SrVO₃ (space group #127) by r²SCAN+U => elastic constant (C11) 343 GPa, elastic constant (C12) 113 GPa, elastic constant (C13) 98.5 GPa, elastic constant (C33) 303 GPa, elastic constant (C44) 97.9 GPa, elastic constant (C66) 128 GPa
Cu3ZnGe (space group R-3m) by DFT (r2SCAN) => elastic constant (C11) 185 GPa, elastic constant (C12) 96.9 GPa, elastic constant (C13) 56.0 GPa, elastic constant (C33) 203 GPa, elastic constant (C44) 47.4 GPa, elastic constant (C14) -9.1 GPa
Ta₂PtSe₂S₄ (space group #12) by r²SCAN+rVV10 => elastic constant (C44) 25.1 GPa, elastic constant (C55) 18.8 GPa, elastic constant (C66) 8.4 GPa, elastic constant (C15) 4.1 GPa, elastic constant (C25) 4.7 GPa, elastic constant (C35) 23.9 GPa
MgZn₃Al₂ (space group #15) by DFT (r2SCAN) => elastic constant (C11) 98.4 GPa, elastic constant (C12) 58.5 GPa, elastic constant (C13) 63.8 GPa, elastic constant (C22) 97.4 GPa, elastic constant (C23) 63.0 GPa, elastic constant (C33) 105 GPa